Crystal & Symmetry & System & Theory & Result \\
\hline
hexagonal close-packed Ti & - & - & WC & density of states within about 0.4 eV of the Fermi level 1.340 states/eV per atom \\
cubic SrLaCoH6 & F-43m & Fe_Co, substitution level 1/8 & HSE06 & density of states within about 0.4 eV of the Fermi level 0.123 states/eV per atom; spin polarisation near the Fermi level 40.12 %; net spin moment of the cell 14.79 μB; largest spin moment on one atom 1.651 μB \\
orthorhombic Sr4Mg3 & Cmmm & - & r2SCAN & density of states within about 0.4 eV of the Fermi level 1.022 states/eV per atom \\
famatinite-type Cu3AsSe4 & - & - & HISS & density of states within about 0.4 eV of the Fermi level 0.007 states/eV per atom \\
trigonal ZrTaS2Te2 & P3m1 & - & MGGAC & density of states within about 0.4 eV of the Fermi level 0.445 states/eV per atom \\
rhombohedral Al9Ni4Pt2 & R3 & - & GAM & density of states within about 0.4 eV of the Fermi level 0.283 states/eV per atom; energy of mixing from Al3Ni2 and Al3Pt2 in the P-3m1 structure 11.71 meV/atom \\
monoclinic Y2PtZn5 & P2_1/m & neutral Zn_Pt, 32 atoms per supercell & r²SCAN+D3(BJ)-ATM+SOC & density of states within about 0.4 eV of the Fermi level 0.473 states/eV per atom \\
tetragonal Ca2RhPd3Ge4 & P-4m2 & neutral V_Pd (4-fold site), 40 atoms per supercell & HISS & density of states within about 0.4 eV of the Fermi level 0.306 states/eV per atom \\